DFT results

formula & symmetry & system & functional & remark & result \\
\hline
(11$\bar{2}$0) HfN$_2$Y surface & R$\bar{3}$m, no. 166 & 9.8 Å thick film & r2SCAN+SOC & doubtful & average DOS within approximately ±0.2 eV of the Fermi level 0.372 states/eV per atom \\
Au$_6$HfPd$_2$ & C2/m, no. 12 & - & TM & - & average DOS within approximately ±0.2 eV of the Fermi level 0.346 states/eV per atom \\
Nb$_2$Ta & Cmmm, no. 65 & - & DFT (LDA) & - & average DOS within approximately ±0.2 eV of the Fermi level 1.492 states/eV per atom \\
(010) HfNiSi$_2$Ta surface & C2/m, no. 12 & 7.6 Å thick film & DFT (PBEsol) & - & average DOS within approximately ±0.2 eV of the Fermi level 0.644 states/eV per atom \\
DyAgPb & P63mc & - & TASK & - & average DOS within approximately ±0.2 eV of the Fermi level 1.603 states/eV per atom; spin polarization around the Fermi energy -93.80 %; maximum spin magnetic moment on a single atom 4.674 μ_B \\
(010) CuMg$_2$ surface & Fddd, no. 70 & 8.9 Å thick film & DFT (PBEsol) & - & average DOS within approximately ±0.2 eV of the Fermi level 0.406 states/eV per atom \\
AgPd$_2$Ti$_2$ & P4/mbm, no. 127 & - & HISS & - & average DOS within approximately ±0.2 eV of the Fermi level 0.511 states/eV per atom \\
(110) As$_2$Rb$_3$ surface & C2/c, no. 15 & 12.6 Å thick film & N12 & - & average DOS within approximately ±0.2 eV of the Fermi level 0.946 states/eV per atom \\
(10$\bar{1}$0) Ga$_3$Rh$_2$RuSc$_3$ surface & P$\bar{6}$2m, no. 189 & 6.3 Å thick film & hybrid DFT (HSE06) & - & average DOS within approximately ±0.2 eV of the Fermi level 0.489 states/eV per atom \\
(010) AlCu$_4$ surface & P2$_1$/m, no. 11 & 8.3 Å thick film & DFT (PBEsol) & - & average DOS within approximately ±0.2 eV of the Fermi level 0.357 states/eV per atom \\
(101) O$_2$Sb$_3$Sr$_6$ surface & I4/mmm, no. 139 & 9.7 Å thick film & hybrid DFT (HSE06) & - & average DOS within approximately ±0.2 eV of the Fermi level 0.655 states/eV per atom \\
Al$_2$Fe$_3$Ga & P4/mmm, no. 123 & - & DFT (r2SCAN) & doubtful & average DOS within approximately ±0.2 eV of the Fermi level 0.908 states/eV per atom; spin polarization around the Fermi energy -19.22 %; maximum spin magnetic moment on a single atom 1.890 μ_B \\
(11$\bar{2}$0) B$_4$RuW surface & P$\bar{6}$m2, no. 187 & 8.7 Å thick film & DFT (LDA) & - & average DOS within approximately ±0.2 eV of the Fermi level 0.431 states/eV per atom \\
Ta3Nb4 & I4/mmm & (110) surface, 11.6 Å film & r2SCAN+SOC & doubtful & average DOS within approximately ±0.2 eV of the Fermi level 1.401 states/eV per atom \\
(11$\bar{2}$0) BaGe$_2$YZn$_2$ surface & P$\bar{3}$m1, no. 164 & 8.5 Å thick film & DFT (PBEsol) & - & average DOS within approximately ±0.2 eV of the Fermi level 0.693 states/eV per atom \\
Sc7Rh2Se2 & Imm2 & (010) surface, 21.0 Å film & DFT (PBEsol) & - & average DOS within approximately ±0.2 eV of the Fermi level 0.904 states/eV per atom \\